First-principles data

According to DFT-r2SCAN, Rb3NaCuI5 (Imm2) (remark: doubtful: the cell and its end members may not have kept one structure) has an E_mix (ref. Rb3Na2I5 and Rb3Cu2I5, both Immm) of 23.47 meV per atom.